Calculated properties

Q: What does r²SCAN+rVV10 give for orthorhombic Pbca (antipolar) Hf0.5Zr0.5O2 doped with Sr at a 3.12% cation-site fraction and O-deficient through 1.56% compensating and 1.56% uncompensated O-site vacancies (relaxed lattice parameters and positions (zero stress), one Zr16Hf15SrO62 SQS, no configurational averaging)?
A: The mean Bader charge of Sr is 1.60 e, the mean Bader charge of Hf is 2.72 e, the mean Bader charge of Zr is 2.62 e and the mean Bader charge of O is -1.36 e.

Q: What does r²SCAN+rVV10 give for Zr(NMe2)4 adsorbed on bare MgO(100) (coverage 0.71 × 10¹⁴ cm⁻², molecular state) (remark: not checked against measurements)?
A: The adsorption energy (negative if bound) is -1.94 eV.

Task: estimate the RPBE on r²SCAN geometries result for substitutional tin on an tungsten site in a-W64B20N16 (average over sites) (remark: not checked against measurements; a learned potential made the glass; only 2 sites gave a value; sites were chosen for an easy hop of the host's atom).
Answer: binding energy to a neighbouring W vacancy (positive if they attract) 0.93 eV, barrier to hop into a neighbouring W vacancy 0.12 eV and activation energy of the vacancy hop relative to W's own (barrier difference less binding) -1.52 eV

Task: estimate the r²SCAN+rVV10 result for an F atom (in a molecule with no bond to the surface; bonded to Br; accepting 2 H bonds from O; one of 2 alike) of intact adsorbed BrF3 on silanol-terminated SiO2 (α-cristobalite, (101) face) with 4.9 single ≡Si–OH sites per nm² (adsorption density 0.61 nm⁻²).
Answer: bond length F-Br 1.95 Å, shortest hydrogen-bond length from H to its acceptor (accepted from O) 1.77 Å and height above the adsorbate-free surface's top heavy atom 1.2 Å

Q: What does HISS give for Ni on Zr's site in monoclinic ZrO2 in P21/c (net spin 1 μB at charge +1 and 2 μB at charge 0) (remark: the same atoms are lower as another defect; a lower electronic state was found; such values missed their lab check)?
A: The vertical emission energy if radiative (electron capture at charge +1) is 3.92 eV.

Q: What does r²SCAN on HSE06 geometries give for the yttrium–magnesium complex (YAl–MgAl) in corundum (aluminum(III) oxide) (charge +2, spin 3/2, about C1 symmetry, nucleus: Al with 6 O at 1.83 to 2.00 Å, 1.89 Å from the atom with the most spin)?
A: The quadrupole coupling eQVzz/h of ²⁷Al is -2.79 MHz and the net spin on the atom (in its Voronoi cell) is -0.008 electrons.

Task: estimate the HISS result for a-HfO2/a-In3GaZn2O8 interface with a nearby oxygen vacancy (0.8 Å into the amorphous HfO2 from interface 1, total charge +2, reaction: H in the O vacancy + H on a nearby anion → the vacancy + H2) (remark: one path at one site in one model; the vacancy has moved by the end; may include a change elsewhere in the stack; the reactants have a lower arrangement; not checked against measurements).
Answer: reaction energy (final less initial state) -0.85 eV

Q: What does HSE06 give for the fluorine–sulfur complex (F_i–S_O) in m-hafnium(IV) oxide (charge 0, spin 1/2, on the O site with 3 Hf at a mean 2.08 Å, about C1 symmetry, nucleus: Hf with 6 O at 2.12 to 2.31 Å, 1 F at 2.24 Å and 1 S at 2.45 Å, 2.45 Å from the atom with the most spin) (remark: this charge is never the stable one)?
A: The net spin on the atom (in its Voronoi cell) is 0.015 electrons, the net p spin on the atom (in its PAW sphere) is 0.001 electrons and the net d spin on the atom (in its PAW sphere) is 0.009 electrons.